DFT results

Calculations on TaZn$_2$In in P4/mmm, no. 123 with DFT (r2SCAN) yield an average Bader volume of Ta of 17.2 Å³, an average Bader volume of Zn of 15.1 Å³ and an average Bader volume of In of 18.8 Å³.